* IrCu2Al4 (Cmmm): rSCAN density of states within about 0.2 eV of the Fermi energy 0.229 states/eV per atom
* In4N3P (P3m1): r2SCAN density of states within about 0.2 eV of the Fermi energy 0.087 states/eV per atom